Simulation summary

compound, case, method, remark, result
elementary step TiBr4* → TiBr3* + Br* on the Al termination of Al3Ti(110) at 17.1 nm⁻² H precoverage, supercell area of 1.4 nm², harmonic transition-state theory on rev-vdW-DF2, "this method missed its lab check on clean surfaces' barriers; the layer rearranges into a higher form than its reference, and a lower one may exist; the search may have missed a lower arrangement of the layer; any barrier to entering the layer is left out; may be too fast, as any rise to the separated fragments isn't counted", "log10 of the reaction probability per collision from the gas (300 °C, if the layer doesn't block it) 0.0"
rhombohedral lanthanum aluminate, "cobalt atom occupying an aluminum lattice site (Co_Al), lowest-energy configuration for each charge state", DD-r²SCAN, "rough, as the host's stress is far from linear; the supercell may bias an open shell's anisotropy; a doubtful electronic state; not checked against measurements", "slope of the formation energy with tensile biaxial strain in the (001) plane (charge +1, Fermi level at the valence band top) 9 meV/%; slope of the formation energy with tensile strain under uniaxial stress along [100] (charge +1, Fermi level at the valence band top) 2 meV/%"